First-principles data

| Formula | Space group | Functional | net magnetization [μB per atom] |
|---|---|---|---|
| RuFe₂ | Fmmm | GGA-PBEsol | 1.91 |